DFT results

gaseous CuCl(thf) (name: chloro(tetrahydrofuran)copper) was studied in ωB97M-V//ωB97X-D3(BJ) (remark: not checked against measurements; the double hybrid and the other functionals disagree), where its VIE equals 8.70 eV and its first adiabatic ionization energy equals 8.47 eV. Within PBE0-D3(BJ)//ωB97X-D3(BJ), gaseous Hguan (name: N,N'-diisopropyl-N'',N''-dimethylguanidine) is found to have a VIE of 7.73 eV and a first adiabatic ionization energy of 6.95 eV. gaseous POI2 (name: diiodooxophosphorus) was studied in B2GP-PLYP-D3(BJ)//ωB97X-D3(BJ) (remark: not checked against measurements), where its VIE equals 8.84 eV, its first adiabatic ionization energy equals 8.16 eV, its E(neutral) − E(anion) with both at the neutral equilibrium geometry equals 2.89 eV, its adiabatic electron affinity equals 3.73 eV and its VDE of the anion equals 4.00 eV. gaseous BHBr (name: bromohydridoboron) was studied in r2SCAN-D4//ωB97X-D3(BJ) (remark: not checked against measurements), where its VIE equals 8.73 eV, its E(neutral) − E(anion) with both at the neutral equilibrium geometry equals 0.37 eV, its adiabatic electron affinity equals 0.65 eV and its VDE of the anion equals 1.29 eV. Within r2SCAN-D4//ωB97X-D3(BJ), gaseous Al(SH)3 (name: tris(sulfanyl)aluminium) (remark: not checked against measurements) is found to have a VIE of 9.41 eV, a first adiabatic ionization energy of 9.23 eV, an adiabatic electron affinity of 0.94 eV and a VDE of the anion of 2.09 eV. gaseous PH2(OEt) (name: ethoxyphosphine) was studied in ωB97M-V//ωB97X-D3(BJ) (remark: not checked against measurements), where its VIE equals 9.89 eV and its first adiabatic ionization energy equals 8.76 eV. Within ωB97M-V//ωB97X-D3(BJ), gaseous SiBr2I (name: dibromoiodosilyl radical) (remark: not checked against measurements) is found to have a VIE of 8.38 eV, an E(neutral) − E(anion) with both at the neutral equilibrium geometry of 2.29 eV, an adiabatic electron affinity of 3.26 eV and a VDE of the anion of 3.83 eV. Within PBE0-D3(BJ)//ωB97X-D3(BJ), gaseous VI2 (name: vanadium diiodide) (remark: not checked against measurements) is found to have a VIE of 8.80 eV, a first adiabatic ionization energy of 8.52 eV and an adiabatic electron affinity of 2.10 eV. Within B2GP-PLYP-D3(BJ)//ωB97X-D3(BJ), gaseous Zn(SH) (name: (sulfanyl)zinc) (remark: not checked against measurements) is found to have a VIE of 8.18 eV, a first adiabatic ionization energy of 8.13 eV, an E(neutral) − E(anion) with both at the neutral equilibrium geometry of 1.51 eV, an adiabatic electron affinity of 1.71 eV and a VDE of the anion of 1.94 eV. Within PBE0-D3(BJ)//ωB97X-D3(BJ), gaseous Ti(vinyl)4 (name: tetravinyltitanium) (remark: not checked against measurements) is found to have a VIE of 8.94 eV, an adiabatic ionization potential with rearrangement of the cation of 4.85 eV, an E(neutral) − E(anion) with both at the neutral equilibrium geometry of 0.66 eV, an adiabatic electron affinity of 1.28 eV and a VDE of the anion of 1.61 eV. Within ωB97M-V//ωB97X-D3(BJ), gaseous AlCl2 (name: aluminium dichloride) (remark: not checked against measurements) is found to have a VIE of 8.71 eV, an E(neutral) − E(anion) with both at the neutral equilibrium geometry of 1.89 eV, an adiabatic electron affinity of 2.43 eV and a VDE of the anion of 2.90 eV. Within ωB97M-V//ωB97X-D3(BJ), gaseous HfCp2 (name: bis(cyclopentadienyl)hafnium) (remark: not checked against measurements; a ground state's spin is unsure) is found to have a VIE of 5.37 eV, a first adiabatic ionization energy of 5.23 eV and an E(neutral) − E(anion) with both at the neutral equilibrium geometry of 0.02 eV. gaseous SiMe3Et (name: ethyltrimethylsilane) was studied in ωB97M-V//ωB97X-D3(BJ) (remark: not checked against measurements), where its VIE equals 9.93 eV and its first adiabatic ionization energy equals 8.80 eV. Within CCSD(T)//ωB97X-D3(BJ), gaseous ZnH (name: zinc monohydride) (remark: not checked against measurements) is found to have a VIE of 7.85 eV, a first adiabatic ionization energy of 7.81 eV, an E(neutral) − E(anion) with both at the neutral equilibrium geometry of 0.76 eV, an adiabatic electron affinity of 0.85 eV and a VDE of the anion of 0.95 eV. gaseous ZnMe(Me-amd) (name: (N,N'-dimethylacetamidinato)(methyl)zinc) was studied in r2SCAN-D4//ωB97X-D3(BJ) (remark: not checked against measurements), where its VIE equals 7.32 eV and its first adiabatic ionization energy equals 7.14 eV. Within r2SCAN-D4//ωB97X-D3(BJ), gaseous As4 (name: tetraarsenic) (remark: this method's mean absolute error is over its lab check's limit) is found to have a VIE of 8.85 eV. gaseous BBr3(thf) (name: tribromo(tetrahydrofuran)boron) was studied in r2SCAN-D4//ωB97X-D3(BJ) (remark: not checked against measurements), where its VIE equals 8.78 eV, its first adiabatic ionization energy equals 8.65 eV, its AEA (anion consists of loosely bound fragments) equals 0.61 eV and its VDE (anion optimizes to a loose complex of fragments) equals 2.18 eV. gaseous As(tBu) (name: (tert-butyl)arsenic) was studied in r2SCAN-D4//ωB97X-D3(BJ) (remark: not checked against measurements), where its VIE equals 8.46 eV, its adiabatic ionization potential with rearrangement of the cation equals 7.79 eV, its E(neutral) − E(anion) with both at the neutral equilibrium geometry equals 0.80 eV, its adiabatic electron affinity equals 0.90 eV and its VDE of the anion equals 0.89 eV. Within ωB97M-V//ωB97X-D3(BJ), gaseous MoS (name: molybdenum monosulfide) (remark: not checked against measurements; spin-contaminated) is found to have a VIE of 7.39 eV. gaseous SnF2I (name: difluoroiodotin) was studied in r2SCAN-D4//ωB97X-D3(BJ) (remark: not checked against measurements), where its VIE equals 9.68 eV, its first adiabatic ionization energy equals 9.03 eV and its adiabatic electron affinity equals 3.88 eV. Within r2SCAN-D4//ωB97X-D3(BJ), gaseous GeMe2Br2 (name: dibromodimethylgermane) (remark: not checked against measurements) is found to have a VIE of 9.54 eV, a first adiabatic ionization energy of 9.35 eV, an adiabatic electron affinity of 1.05 eV and a VDE of the anion of 2.65 eV. gaseous GeHI2 (name: diiodogermyl radical) was studied in r2SCAN-D4//ωB97X-D3(BJ) (remark: not checked against measurements), where its VIE equals 8.30 eV, its first adiabatic ionization energy equals 7.67 eV and its adiabatic electron affinity equals 3.10 eV. Within r2SCAN-D4//ωB97X-D3(BJ), gaseous GeCl2 (name: germanium dichloride) (remark: this method's mean absolute error is over its lab check's limit) is found to have a VIE of 10.30 eV. gaseous PbBr2 (name: lead dibromide) was studied in B2GP-PLYP-D3(BJ)//ωB97X-D3(BJ) (remark: not checked against measurements), where its VIE equals 9.71 eV, its first adiabatic ionization energy equals 9.31 eV, its E(neutral) − E(anion) with both at the neutral equilibrium geometry equals 1.56 eV, its adiabatic electron affinity equals 1.82 eV and its VDE of the anion equals 1.94 eV. gaseous GeH3(NHMe) (name: (methylamino)germane) was studied in B2GP-PLYP-D3(BJ)//ωB97X-D3(BJ) (remark: not checked against measurements), where its VIE equals 8.92 eV and its first adiabatic ionization energy equals 8.23 eV. gaseous Ge(NH2) (name: amidogermanium) was studied in CCSD(T)//ωB97X-D3(BJ) (remark: not checked against measurements), where its VIE equals 6.90 eV, its first adiabatic ionization energy equals 6.85 eV, its adiabatic electron affinity equals 0.23 eV and its VDE of the anion equals 0.53 eV. gaseous AsH (name: arsenic monohydride) was studied in ωB97M-V//ωB97X-D3(BJ) (remark: not checked against measurements), where its VIE equals 9.43 eV, its E(neutral) − E(anion) with both at the neutral equilibrium geometry equals 1.04 eV, its adiabatic electron affinity equals 1.05 eV and its VDE of the anion equals 1.04 eV. Within B2GP-PLYP-D3(BJ)//ωB97X-D3(BJ), gaseous LiBr (name: lithium bromide) (remark: not checked against measurements) is found to have a VIE of 9.19 eV, a first adiabatic ionization energy of 8.95 eV, an E(neutral) − E(anion) with both at the neutral equilibrium geometry of 0.61 eV, an adiabatic electron affinity of 0.66 eV and a VDE of the anion of 0.69 eV. Within ωB97M-V//ωB97X-D3(BJ), gaseous Mg(NH2)(OtBu) (name: amido(tert-butoxo)magnesium) (remark: not checked against measurements) is found to have a VIE of 8.88 eV, an adiabatic ionization potential with rearrangement of the cation of 8.61 eV, an adiabatic electron affinity of 0.18 eV and a VDE of the anion of 0.93 eV. Within PBE0-D3(BJ)//ωB97X-D3(BJ), gaseous W(CO)(NH3) (name: ammine(carbonyl)tungsten) (remark: not checked against measurements) is found to have a VIE of 5.64 eV, a first adiabatic ionization energy of 5.63 eV, an E(neutral) − E(anion) with both at the neutral equilibrium geometry of 0.62 eV and an adiabatic electron affinity of 0.81 eV. gaseous pyrrolidine was studied in ωB97M-V//ωB97X-D3(BJ), where its VIE equals 8.93 eV and its first adiabatic ionization energy equals 7.86 eV. Within B2GP-PLYP-D3(BJ)//ωB97X-D3(BJ), gaseous RuO2F (name: fluorodioxoruthenium) (remark: not checked against measurements; the double hybrid and the other functionals disagree; spin-contaminated) is found to have a VIE of 12.23 eV.